Simulation summary

amorphous SiO2 with 4.1 OH per nm², reaction [C2H3O2]* + HfCp2Me2 → Me* + [C2H3O2]Hf(C5H5)2Me (HfCp2Me2 = bis(cyclopentadienyl)dimethylhafnium) at a full inhibitor layer of acetic acid (bound by AcOH + OH* → C2H3O2* + H2O; 3.4 per nm²), 1.45 nm² cell, gas at 10 Pa by transition-state theory on rev-vdW-DF2//r2SCAN+rVV10 (remark: not checked against measurements; a higher saddle may lie on the way; an unconfirmed saddle; one patch of a glass that a learned potential made; the slab has a lower form; with estimated vibrations) → Arrhenius activation energy of the reaction from the adsorbed state at 250 °C 1.04 eV, log10 k$_{fwd}$ (k$_{fwd}$ in s⁻¹, adsorbed reactant) at 250 °C 1.9, log k$_b$ (base 10, backward reaction, s⁻¹) at 250 °C -6.5, log10 of the reactive sticking probability at 250 °C -10.3